| Formula | Functional | Remark | Refractive index at 1550 nm |
|---|---|---|---|
| glassy Ge0.14As0.23Te0.23S0.4 | r²SCAN with HSE06's shift | a learned potential made the glass | 2.807 |